compound	system	theory	remark	result
interfacial Re in the Mo(110)/SiO2(0001) coincidence interface (crystalline SiO2, α-quartz structure, O-terminated)	1.19 nm² of interface per solute atom, surface cell ratio 17:6, relative rotation 4.7°, residual SiO2 strain -0.9% / -4.3%	DFT-r2SCAN	this method missed its lab check; an idealized interface, with no sites tried inside the SiO2; the partner has distorted; the conductor would break within itself first; the fracture surfaces are metastable; the bare oxygen-rich face may have a lower form	Δ(2γ_int) per solute atom in the Rice-Wang model, solute on the Mo fracture surface (negative = embrittling) 0.01 eV; segregation-induced change in ideal work of fracture per unit area, solute ending up on the Mo fracture surface 0.00 J m⁻²
interstitial C at the Σ5 (310)[001] symmetric tilt grain boundary in θ-CuAl2	1 solute atom per 0.91 nm²	DFT-r2SCAN	not checked against measurements	Rice-Wang embrittlement energy per solute atom, signed negative for embrittlers and positive for cohesion enhancers, solute not redistributed after cleavage -0.35 eV; change in work of separation per area, solute retained at the site exposed by cleavage -0.06 J m⁻²; free surface segregation energy of an interstitial solute relative to bulk CuAl2, solute left in place on cleaving (< 0 when bound) -0.64 eV
Cl substituting for Al at the Σ3 (112)[1-10] symmetric tilt grain boundary in CsCl-type NiAl	one solute atom per 0.80 nm²	RPBE	not checked against measurements	change in Griffith work of interfacial separation per solute atom (Rice-Wang, negative if embrittling), solute at the energetically preferred site on either fracture surface -4.46 eV
Al at the coincidence interface of Cu(111) with C-terminated 3C-SiC(-1-1-1)	one solute atom per 0.72 nm², matched at 13:9 surface cells, rotated by 13.9°, SiC strained by -1.4% and -1.4%	DFT-PBEsol	the same calculation in r2SCAN missed its lab check; an idealized interface, with no sites tried inside the SiC; includes a transfer of charge that parted faces wouldn't have	free-surface minus interface segregation energy per solute atom (Rice-Wang, negative = embrittling), with the solute on the SiC fracture surface -1.86 eV
Cl at the coincidence interface of Cu(111) with Ta-terminated rock-salt TaN(111)	one solute atom per 0.72 nm², matched at 13:9 surface cells, rotated by 13.9°, TaN strained by -2.3% and -2.3%	DFT-r2SCAN	this method missed its lab check; an idealized interface, with no sites tried inside the TaN; the partner has distorted; the conductor would break within itself first	free-surface minus interface segregation energy per solute atom (Rice-Wang, negative = embrittling), with the solute on the TaN fracture surface -5.04 eV; change in work of separation per unit area, solute on the TaN fracture surface -1.12 J m⁻²
O at the W Σ3 (111) symmetric tilt GB with [1-10] tilt axis (bcc)	1 solute atom per 0.70 nm²	RPBE	only its sign in r2SCAN was checked against measurements	change in Griffith work of interfacial separation per solute atom (Rice-Wang, negative if embrittling), solute at the energetically preferred site on either fracture surface -1.45 eV
S_W at the (112)[1-10] symmetric tilt grain boundary in C11b WSi2	1 solute atom per 0.82 nm²	DFT-r2SCAN	not checked against measurements	change in Griffith work of interfacial separation per solute atom (Rice-Wang, negative if embrittling), solute at the energetically preferred site on either fracture surface -3.15 eV; change in work of separation per area, solute in the most favourable surface site on either side of the fracture -0.62 J m⁻²; fracture-surface segregation energy, lowest over the sites of both surfaces, relative to substitutional solute in bulk WSi2 (negative = attractive) -5.25 eV
S at the Ir(111)/bcc Ta(110) coincidence interface	one solute atom per 0.77 nm², with Ta strained 0.8% and -1.3% to fit a 6:5 surface-cell match at 19.5° rotation	RPBE	the same calculation in r2SCAN missed its lab check; an idealized interface, with no sites tried inside the Ta; the conductor would break within itself first	Δ(2γ_int) per solute atom in the Rice-Wang model, solute on the Ta fracture surface (negative = embrittling) -4.45 eV
Ru at the Σ5 (001) twist grain boundary in bcc Mo	one solute atom per 0.99 nm²	RPBE	only its sign in r2SCAN was checked against measurements	change in Griffith work of interfacial separation per solute atom (Rice-Wang, negative if embrittling), solute at the energetically preferred site on either fracture surface 0.01 eV
manganese at the coincidence-lattice interface of copper (111) with the titanium-terminated (111) face of TiN	0.66 nm² of interface per solute atom, surface cell ratio 4:3, relative rotation 30°, residual TiN strain -2.4% / -2.4%	DFT-PBEsol	the same calculation in r2SCAN missed its lab check; an idealized interface, with no sites tried inside the TiN; the conductor would break within itself first	free-surface minus interface segregation energy per solute atom (Rice-Wang, negative = embrittling), with the solute on the TiN fracture surface 0.58 eV
P substituting for Co at the coincidence interface of Si-terminated CoSi2(111) with Ti(0001)	one solute atom per 0.86 nm², with Ti strained -2.2% and -2.2% to fit a 7:12 surface-cell match at 10.9° rotation	DFT-r2SCAN	this method missed its lab check; an idealized interface, with no sites tried inside the Ti; the partner has distorted; the fracture surfaces are metastable; the host has moments that may be an artifact; the interface was relaxed in a higher electronic state; the conductor would break within itself first	free-surface minus interface segregation energy per solute atom (Rice-Wang, negative = embrittling), with the solute on the CoSi2 fracture surface -1.47 eV; change in work of separation per unit area, solute on the CoSi2 fracture surface -0.28 J m⁻²
C at the Mo(110)/β-Si3N4(0001) coincidence interface	1.05 nm² of interface per solute atom, surface cell ratio 15:2, relative rotation 19.5°, residual Si3N4 strain 3.6% / 1.5%	DFT-r2SCAN	this method missed its lab check; an idealized interface, with no sites tried inside the Si3N4; the fracture surfaces are metastable; includes a transfer of charge that parted faces wouldn't have	free-surface minus interface segregation energy per solute atom (Rice-Wang, negative = embrittling), with the solute on the Si3N4 fracture surface 2.35 eV; change in work of separation per unit area, solute on the Si3N4 fracture surface 0.36 J m⁻²
W substituting for Ti at the (131) twin boundary in C54 TiSi2	one solute atom per 0.73 nm², with a the shortest axis and c the longest	DFT-PBEsol	not checked against measurements	change in Griffith work of interfacial separation per solute atom (Rice-Wang, negative if embrittling), solute at the energetically preferred site on either fracture surface -0.08 eV
Al substituting Co at the Σ3 (112)[1-10] symmetric tilt GB in Fm3̄m fluorite CoSi2	1 solute atom per 1.04 nm²	RPBE	not checked against measurements; the fracture surfaces are metastable	Rice-Wang embrittlement energy per solute atom, signed negative for embrittlers and positive for cohesion enhancers, solute not redistributed after cleavage -1.63 eV
Ti at the coincidence interface of Rh(111) with Si-terminated 3C-SiC(111)	one solute atom per 0.75 nm², matched at 4:3 surface cells, rotated by 30°, SiC strained by 0.7% and 0.7%	DFT-r2SCAN	this method missed its lab check; an idealized interface, with no sites tried inside the SiC; the conductor would break within itself first	Δ(2γ_int) per solute atom in the Rice-Wang model, solute on the Rh fracture surface (negative = embrittling) -0.31 eV; segregation-induced change in ideal work of fracture per unit area, solute ending up on the Rh fracture surface -0.07 J m⁻²
substitutional S on the Rh site at the Σ3 (112)[1-10] symmetric tilt grain boundary of CsCl-type RhAl	1 solute atom per 0.87 nm²	DFT-PBEsol	not checked against measurements	change in Griffith work of interfacial separation per solute atom (Rice-Wang, negative if embrittling), solute at the energetically preferred site on either fracture surface -2.92 eV
NiAl(110) / cubic 3C-SiC(111) (Si-terminated) coincidence interface containing interstitial F	1.16 nm² of interface per solute atom, surface cell ratio 10:14, relative rotation 10.9°, residual SiC strain 1.4% / -0.6%	DFT-r2SCAN	this method missed its lab check; an idealized interface, with no sites tried inside the SiC; includes a transfer of charge that parted faces wouldn't have	free-surface minus interface segregation energy per solute atom (Rice-Wang, negative = embrittling), with the solute on the SiC fracture surface -2.89 eV; change in work of separation per unit area, solute on the SiC fracture surface -0.40 J m⁻²
Cl substituting for Si at the coincidence interface of B20 CoSi(001) with Ta-terminated WC-type TaN(0001)	one solute atom per 1.54 nm², matched at 8:21 surface cells, rotated by 0°, TaN strained by -0.5% and -1.5%	RPBE	the same calculation in r2SCAN missed its lab check; an idealized interface, with no sites tried inside the TaN; the interface was relaxed in a higher electronic state; the host has moments that may be an artifact; the conductor would break within itself first	free-surface minus interface segregation energy per solute atom (Rice-Wang, negative = embrittling), with the solute on the TaN fracture surface -3.28 eV
S_Sc substitutional defect at the Al3Sc(111)/Ti(0001) coincidence-lattice interface	one solute atom per 0.87 nm², with Ti strained -1.6% and -1.6% to fit a 1:4 surface-cell match at 0° rotation	RPBE	the same calculation in r2SCAN missed its lab check; an idealized interface, with no sites tried inside the Ti; the conductor would break within itself first	free-surface minus interface segregation energy per solute atom (Rice-Wang, negative = embrittling), with the solute on the Al3Sc fracture surface 0.47 eV
interstitial F at the tetragonal MoSi2(110)/Ti-terminated TiN(111) interface	0.71 nm² of interface per solute atom, surface cell ratio 4:9, relative rotation 0.1°, residual TiN strain 0.9% / 0.6%	DFT-PBEsol	the same calculation in r2SCAN missed its lab check; an idealized interface, with no sites tried inside the TiN; the conductor would break within itself first	free-surface minus interface segregation energy per solute atom (Rice-Wang, negative = embrittling), with the solute on the TiN fracture surface -3.75 eV
Al3Sc (L12, Cu3Au structure type), Σ5 (310)[001] symmetric tilt GB, Cl on Sc site	1 solute atom per 1.06 nm²	RPBE	not checked against measurements	change in Griffith work of interfacial separation per solute atom (Rice-Wang, negative if embrittling), solute at the energetically preferred site on either fracture surface -2.98 eV
Cl solute atom in the Σ7 (321)/[-111] symmetric tilt GB in face-centred cubic Cu	1 solute atom per 0.96 nm²	DFT-PBEsol	only its sign in r2SCAN was checked against measurements	Rice-Wang embrittlement energy per solute atom, signed negative for embrittlers and positive for cohesion enhancers, solute not redistributed after cleavage -2.37 eV
B in an interstitial site at the commensurate RuAl(110)/TiN(111) interface with N termination on the TiN side	1.64 nm² of interface per solute atom, surface cell ratio 13:21, relative rotation 11.3°, residual TiN strain 1.7% / -1.2%	RPBE	the same calculation in r2SCAN missed its lab check; an idealized interface, with no sites tried inside the TiN	free-surface minus interface segregation energy per solute atom (Rice-Wang, negative = embrittling), with the solute on the TiN fracture surface -1.67 eV
substitutional Mn on the Al site at the Σ3 (112)[1-10] symmetric tilt grain boundary of CsCl-type RuAl	1 solute atom per 0.87 nm²	RPBE	not checked against measurements	change in Griffith work of interfacial separation per solute atom (Rice-Wang, negative if embrittling), solute at the energetically preferred site on either fracture surface 0.25 eV
interstitial O at the coherent interface of C54 TiSi2(001) with O-terminated α-quartz SiO2(0001)	1 solute per 0.59 nm², 1:1 surface-cell coincidence, twist 0.1°, SiO2 strain -2.9% and -3.4%, axes set so that a < b < c	RPBE	the same calculation in r2SCAN missed its lab check; an idealized interface, with no sites tried inside the SiO2; the fracture surfaces are metastable; the conductor would break within itself first; the bare oxygen-rich face may have a lower form	free-surface minus interface segregation energy per solute atom (Rice-Wang, negative = embrittling), with the solute on the TiSi2 fracture surface -1.07 eV
W-site Cu at the commensurate tetragonal WSi2(110)/TiN(111) heterointerface, Ti-terminated on the TiN side	0.71 nm² of interface per solute atom, surface cell ratio 4:9, relative rotation 0.2°, residual TiN strain 1.2% / 0.4%	DFT-PBEsol	the same calculation in r2SCAN missed its lab check; an idealized interface, with no sites tried inside the TiN; the conductor would break within itself first	free-surface minus interface segregation energy per solute atom (Rice-Wang, negative = embrittling), with the solute on the TiN fracture surface 0.75 eV
Ti substituting for Si at the coincidence interface of Si-terminated CoSi2(111) with Ta-terminated WC-type TaN(0001)	one solute atom per 0.86 nm², matched at 7:12 surface cells, rotated by 10.9°, TaN strained by -2.2% and -2.2%	RPBE	the same calculation in r2SCAN missed its lab check; an idealized interface, with no sites tried inside the TaN; the conductor would break within itself first	free-surface minus interface segregation energy per solute atom (Rice-Wang, negative = embrittling), with the solute on the TaN fracture surface 2.64 eV
Ir (fcc) sigma-3 (112)[1-10] symmetric tilt grain boundary containing N	1 solute atom per 0.72 nm²	DFT-PBEsol	only its sign in r2SCAN was checked against measurements	change in Griffith work of interfacial separation per solute atom (Rice-Wang, negative if embrittling), solute at the energetically preferred site on either fracture surface -2.75 eV
N at the coincidence interface of Ru(0001) with β-Si3N4(0001)	1.58 nm² of interface per solute atom, surface cell ratio 25:3, relative rotation 30°, residual Si3N4 strain 2.6% / 2.6%	DFT-PBEsol	the same calculation in r2SCAN missed its lab check; an idealized interface, with no sites tried inside the Si3N4; includes a transfer of charge that parted faces wouldn't have	free-surface minus interface segregation energy per solute atom (Rice-Wang, negative = embrittling), with the solute on the Si3N4 fracture surface 1.65 eV
cobalt segregated at the Ru(0001)∥Ta-terminated WC-type TaN(0001) coincidence interface	1.01 nm² of interface per solute atom, surface cell ratio 16:13, relative rotation 13.9°, residual TaN strain 2.2% / 2.2%	RPBE	the same calculation in r2SCAN missed its lab check; an idealized interface, with no sites tried inside the TaN; the conductor would break within itself first	Δ(2γ_int) per solute atom in the Rice-Wang model, solute on the Ru fracture surface (negative = embrittling) 0.26 eV
Si at the CSL interface of Rh(111) with two graphene layers	one solute atom per 0.81 nm², matched at 13:16 surface cells, rotated by 13.9°, graphene strained by -1.6% and -1.6%	rev-vdW-DF2	the same calculation in r2SCAN missed its lab check; an idealized interface, with no sites tried inside the graphene	Δ(2γ_int) per solute atom in the Rice-Wang model, solute on the Rh fracture surface (negative = embrittling) -0.02 eV
S substituting for Al at the metastable form of the coincidence interface of RuAl(110) with O-terminated α-quartz SiO2(0001)	1.26 nm² of interface per solute atom, surface cell ratio 10:6, relative rotation 0°, residual SiO2 strain 1.1% / -1%	DFT-r2SCAN	this method missed its lab check; an idealized interface, with no sites tried inside the SiO2; the partner has distorted; the clean interface may be only metastable; may not be fully relaxed; the host has moments that may be an artifact; the interface was relaxed in a higher electronic state; the conductor would break within itself first; the fracture surfaces are metastable; the bare oxygen-rich face may have a lower form	free-surface minus interface segregation energy per solute atom (Rice-Wang, negative = embrittling), with the solute on the RuAl fracture surface -1.18 eV; change in work of separation per unit area, solute on the RuAl fracture surface -0.15 J m⁻²